Simulation summary

When the reaction AlCl2(NC4H8)(g) + e⁻ → AlCl(NC4H8)(g) + Cl⁻(g) (ligand: pyrrolidino) is calculated with ωB97M-V//ωB97X-D3(BJ) (remark: not checked against measurements), the thermodynamic threshold energy at 0 K is 1.62 eV.